{"formula": "ScV2B6", "sg": "P63/mmc, #194", "xc": "LAK", "remark": "doubtful: it includes the strain energy of another functional's geometry", "total energy minus that of the P6/mmm configuration in which 50% of pairs are unlike [meV/atom]": -5.761}